| crystal | symmetry | case | theory | remark | result |
|---|---|---|---|---|---|
| SiGe2N4 | P21/m | at 12 GPa | PBEsol+D3 | - | calculated bandgap 3.44 eV |
| ordered In0.75Ga0.25S | Cmmm | - | PBE | doubtful: it includes the strain energy of another functional's geometry | formation energy -0.45 eV per atom |